{"formula": "monoclinic Nb2S3", "sg": "C2/m, no. 12", "xc": "r2SCAN meta-GGA", "plasma frequency [eV]": 1.85, "rms Fermi velocity [×10⁵ m/s]": 2.67, "resistivity times mean free path [×10⁻¹⁶ Ω m²]": 43.8, "lowest plasma frequency [eV]": 1.17, "highest plasma frequency [eV]": 2.20, "resistivity times mean free path along best axis [×10⁻¹⁶ Ω m²]": 32.3}
{"formula": "tetragonal La4Ge2As", "sg": "I-42d, no. 122", "xc": "r2SCAN meta-GGA", "plasma frequency [eV]": 1.61, "rms Fermi velocity [×10⁵ m/s]": 1.79, "resistivity times mean free path [×10⁻¹⁶ Ω m²]": 38.6, "lowest plasma frequency [eV]": 1.53, "highest plasma frequency [eV]": 1.65, "resistivity times mean free path along best axis [×10⁻¹⁶ Ω m²]": 37.6}
{"formula": "cubic La3Ni6Zn2", "sg": "Im-3m, no. 229", "xc": "r2SCAN meta-GGA", "plasma frequency [eV]": 2.09, "rms Fermi velocity [×10⁵ m/s]": 2.18, "resistivity times mean free path [×10⁻¹⁶ Ω m²]": 26.7}
{"formula": "Chevrel phase HoMo6S8", "xc": "r2SCAN meta-GGA", "plasma frequency [eV]": 1.49, "rms Fermi velocity [×10⁵ m/s]": 2.07, "resistivity times mean free path [×10⁻¹⁶ Ω m²]": 47.0, "lowest plasma frequency [eV]": 1.03, "highest plasma frequency [eV]": 2.13, "resistivity times mean free path along best axis [×10⁻¹⁶ Ω m²]": 22.9}
{"formula": "orthorhombic Sc3Cu4Ge4", "sg": "Immm, no. 71", "xc": "r2SCAN meta-GGA", "plasma frequency [eV]": 3.14, "rms Fermi velocity [×10⁵ m/s]": 5.58, "resistivity times mean free path [×10⁻¹⁶ Ω m²]": 29.8, "lowest plasma frequency [eV]": 2.36, "highest plasma frequency [eV]": 3.80, "resistivity times mean free path along best axis [×10⁻¹⁶ Ω m²]": 22.8}
{"formula": "monoclinic Y6CN2S3", "sg": "C2/m, no. 12", "xc": "r2SCAN meta-GGA", "plasma frequency [eV]": 4.12, "rms Fermi velocity [×10⁵ m/s]": 6.70, "resistivity times mean free path [×10⁻¹⁶ Ω m²]": 20.3, "lowest plasma frequency [eV]": 3.53, "highest plasma frequency [eV]": 4.46, "resistivity times mean free path along best axis [×10⁻¹⁶ Ω m²]": 17.8}
{"formula": "rhombohedral Sr3Pt2", "sg": "R-3, no. 148", "xc": "r2SCAN meta-GGA", "plasma frequency [eV]": 2.07, "rms Fermi velocity [×10⁵ m/s]": 3.58, "resistivity times mean free path [×10⁻¹⁶ Ω m²]": 43.2, "lowest plasma frequency [eV]": 1.86, "highest plasma frequency [eV]": 2.44, "resistivity times mean free path along best axis [×10⁻¹⁶ Ω m²]": 33.4}
{"formula": "monoclinic Ta2RuPt6", "sg": "C2/m, no. 12", "xc": "r2SCAN meta-GGA", "plasma frequency [eV]": 3.64, "rms Fermi velocity [×10⁵ m/s]": 3.77, "resistivity times mean free path [×10⁻¹⁶ Ω m²]": 15.2, "lowest plasma frequency [eV]": 3.37, "highest plasma frequency [eV]": 3.84, "resistivity times mean free path along best axis [×10⁻¹⁶ Ω m²]": 14.0}
{"formula": "monoclinic FeNi2Pd8", "sg": "C2/m, no. 12", "xc": "r2SCAN meta-GGA", "plasma frequency [eV]": 4.40, "rms Fermi velocity [×10⁵ m/s]": 3.77, "resistivity times mean free path [×10⁻¹⁶ Ω m²]": 13.9, "lowest plasma frequency [eV]": 4.03, "highest plasma frequency [eV]": 4.90, "resistivity times mean free path along best axis [×10⁻¹⁶ Ω m²]": 12.8}
{"formula": "tetragonal TiVSi2As2", "sg": "P4mm, no. 99", "xc": "r2SCAN meta-GGA", "plasma frequency [eV]": 3.15, "rms Fermi velocity [×10⁵ m/s]": 3.86, "resistivity times mean free path [×10⁻¹⁶ Ω m²]": 19.9, "lowest plasma frequency [eV]": 1.86, "highest plasma frequency [eV]": 3.62, "resistivity times mean free path along best axis [×10⁻¹⁶ Ω m²]": 15.2}
{"formula": "Ag3TiF8", "sg": "C222", "xc": "r2SCAN meta-GGA", "plasma frequency [eV]": 0.68, "rms Fermi velocity [×10⁵ m/s]": 0.88, "resistivity times mean free path [×10⁻¹⁶ Ω m²]": 105, "lowest plasma frequency [eV]": 0.19, "highest plasma frequency [eV]": 0.86, "resistivity times mean free path along best axis [×10⁻¹⁶ Ω m²]": 66.8}
{"formula": "tetragonal Sc2MnIr3Si4", "sg": "P-4m2, no. 115", "xc": "r2SCAN meta-GGA", "plasma frequency [eV]": 3.00, "rms Fermi velocity [×10⁵ m/s]": 3.20, "resistivity times mean free path [×10⁻¹⁶ Ω m²]": 19.1, "lowest plasma frequency [eV]": 1.92, "highest plasma frequency [eV]": 3.42, "resistivity times mean free path along best axis [×10⁻¹⁶ Ω m²]": 15.1}
{"formula": "tetragonal LaBi2Cu2O4S2", "sg": "I4/mmm, no. 139", "xc": "r2SCAN+rVV10", "plasma frequency [eV]": 1.66, "rms Fermi velocity [×10⁵ m/s]": 2.19, "resistivity times mean free path [×10⁻¹⁶ Ω m²]": 40.7, "lowest plasma frequency [eV]": 0.19, "highest plasma frequency [eV]": 2.03, "resistivity times mean free path along best axis [×10⁻¹⁶ Ω m²]": 27.3}
{"formula": "Pr2Co15Ga2", "sg": "R-3m", "xc": "r2SCAN meta-GGA", "plasma frequency [eV]": 3.07, "rms Fermi velocity [×10⁵ m/s]": 2.69, "resistivity times mean free path [×10⁻¹⁶ Ω m²]": 18.7, "lowest plasma frequency [eV]": 2.92, "highest plasma frequency [eV]": 3.34, "resistivity times mean free path along best axis [×10⁻¹⁶ Ω m²]": 17.9}
{"formula": "MgHf2In3", "sg": "Cmmm", "xc": "r2SCAN meta-GGA", "plasma frequency [eV]": 4.42, "rms Fermi velocity [×10⁵ m/s]": 6.98, "resistivity times mean free path [×10⁻¹⁶ Ω m²]": 18.3, "lowest plasma frequency [eV]": 3.93, "highest plasma frequency [eV]": 5.13, "resistivity times mean free path along best axis [×10⁻¹⁶ Ω m²]": 13.4}
{"formula": "tetragonal La3Pd7Ge2", "sg": "I4/mmm, no. 139", "xc": "r2SCAN meta-GGA", "plasma frequency [eV]": 3.18, "rms Fermi velocity [×10⁵ m/s]": 3.75, "resistivity times mean free path [×10⁻¹⁶ Ω m²]": 20.1, "lowest plasma frequency [eV]": 2.66, "highest plasma frequency [eV]": 3.41, "resistivity times mean free path along best axis [×10⁻¹⁶ Ω m²]": 17.2}